Crystal	Symmetry	Case	Method	Remark	Result
Mg₄Pd₃	R3̄	Ag(Pd) center, 1 in 12	r2SCAN	-	unit-cell parameter a 12.02 Å; c-axis lattice parameter 5.556 Å; average distance from the dopant site to its 14 nearest neighbors 2.988 Å; ΔV/V (per-atom volumes) 1.033 %
tau-MnAl	P4/mmm	Cd(Al) center, 1 in 16	r2SCAN	doubtful	substitution energy E_sub 1.5 eV
Fe₃Al (1 0 0) surface	I4/mmm	10.0 Å film	PBEsol	-	γ_surf 2.5 J/m^2
Ti₄RhCo	P4/mmm	V(Rh)⁰ center, 24-atom cell, from the pure elements	PBEsol	-	formation energy E_f 2.9 eV
ScGa₄AlN₆	P3m1	V(N)⁰ center (site 4 of 6), 36-atom cell, from the pure elements	HSE06	-	formation energy E_f 3.7 eV
K₂CdSn	Cmcm	-	HSE06	-	calculated widest band gap in the vicinity of the Fermi level 0.303 eV; calculated ε(lowest unoccupied) − ε(highest occupied) 0.303 eV
Ga₂TeS	-	Cd(Ga) center (next to 1 Ga and 3 Te) in a sheet, 1 in 18	PBEsol	doubtful	vacuum work function 4.8 eV
ScTiNi	P6̄2m	-	PBEsol+DMFT	-	calculated VBM–CBM gap 0.0 eV
WCu4	Pm	neutral O interstitial, 30-atom cell, Cu-rich	BEEF-vdW	doubtful: it includes the strain energy of another functional's geometry	formation energy E_f -1.7 eV
V₂GaB	R3m	-	LDA	-	N(E) within ~0.4 eV of EF 0.511 states/eV per atom
ScHf2Rh4Zn	R-3m	(10-10) surface, 5.2 Å film	r2SCAN	-	vacuum work function 3.8 eV
Mn₅B₂Ge	Fmmm	B(Ge)⁰ center, 32-atom cell, from the pure elements	vdW-DF-cx	doubtful: it includes the strain energy of another functional's geometry	formation energy E_f -0.9 eV
HgInPSe (112̄0) surface	R3m	8.4 Å film	PBEsol	-	conduction band minimum below the vacuum level 4.4 eV
Mn₂Fe₂PtNi₁₁	P2/m	Co(Fe) center, 1 in 4	r2SCAN	-	N(E) within ~0.4 eV of EF 0.593 states/eV per atom; spin polarization around the Fermi energy -49.96 %; net μ_spin per cell 42.44 μ_B; maximum atom-resolved spin moment 3.675 μ_B
Sr₃PtIn₃Sn₂	P31m	Sn(In)⁰ center, 27-atom cell, from the pure elements	WC	doubtful: it includes the strain energy of another functional's geometry	formation energy E_f -0.1 eV
Hf2Zr3N5	I4/mmm	(110) surface, 9.1 Å film	HSE06	doubtful: it includes the strain energy of another functional's geometry	γ_surf 1.6 J/m^2
SnIn₂GeP₄	Fmm2	V(Ge)⁰ center, 32-atom cell, from the pure elements	MACE-MPA-0 (machine-learned potential)	doubtful: it relaxed to a cell whose proportions differ from the given one's by over 8%	formation energy E_f 0.5 eV
Ba2In5Al3	C222	Sn substituting for Al (5-fold site), 1 in 9	r2SCAN	-	unit-cell parameter a 6.882 Å; lattice parameter b 6.928 Å; c-axis lattice parameter 11.72 Å; average distance from the dopant site to its 5 nearest neighbors 2.931 Å; ΔV/V (per-atom volumes) 1.393 %
Zr₂AuAl₂ (1 0 0) surface	P4/mbm	19.7 Å film	HISS+SOC	doubtful: it includes the strain energy of another functional's geometry	γ_surf 2.1 J/m^2
Ga₂S₂Se	I4₁md	Sn(Ga) center, 1 in 12	LDA	-	net μ_spin per cell 1 μ_B; maximum atom-resolved spin moment 0.327 μ_B
LaAlWO₆	P312	-	PET-OMat-S (machine-learned potential)	-	C44 47.59 GPa; polycrystalline Poisson's ratio ν (Hill average) 0.326; vL (polycrystal) 5.833 km s⁻¹; transverse acoustic velocity vT in polycrystalline form 2.961 km s⁻¹; ΘD (elastic) 418.1 K
TeSe3O	P1	As substituting for Se (site 4 of 6), 1 in 18	r2SCAN	-	substitution energy E_sub 1.3 eV
SnGe₅	Pmm2	V(Ge)⁰ center (site 7 of 7), 24-atom cell	r2SCAN+SOC	-	N(E) within ~0.4 eV of EF 0.253 states/eV per atom
InSn₂Te₄ (1 1 0) surface	I4̄2d	7.4 Å film	PBEsol	-	N(E) within ~0.2 eV of EF 0.395 states/eV per atom
Fe₃Ge	Pm3̄m	Bi(Fe) center, 16.7% Bi	SCAN	-	N(E) within ~0.4 eV of EF 0.617 states/eV per atom; spin polarization around the Fermi energy -47.73 %; net μ_spin per cell 12.9 μ_B; maximum atom-resolved spin moment 2.860 μ_B
ScBi₃O₆ (0 1 0) surface	P2₁/c	9.2 Å film	PBEsol	-	γ_surf 0.5 J/m^2
Y₃NiZn₂Al₃	P6̄2m	-	r2SCAN	-	formation energy from the elements -0.6 eV per atom
Cd3HgZn2Te6	Pm	neutral Te vacancy (next to 2 Cd, 1 Hg and 1 Zn), 24-atom cell	PBEsol	-	calculated widest band gap in the vicinity of the Fermi level 0.715 eV; calculated ε(lowest unoccupied) − ε(highest occupied) 0.715 eV
Zn₃SSeTe (1 0 0) surface	Imm2	8.1 Å film	r2SCAN	-	conduction band minimum below the vacuum level 3.5 eV
SC16 GaAs	-	P(As) center, 1 in 16	SCAN+rVV10	doubtful: it includes the strain energy of another functional's geometry	substitution energy E_sub -0.1 eV
TaCu2Zn3	P4/mmm	(110) surface, 6.0 Å film	r2SCAN+SOC	-	N(E) within ~0.2 eV of EF 0.573 states/eV per atom
Cd2Zn3S4Se	Imm2	-	MACE-MPA-0+D3(BJ) (machine-learned potential)	-	V/N 22 Å³ per atom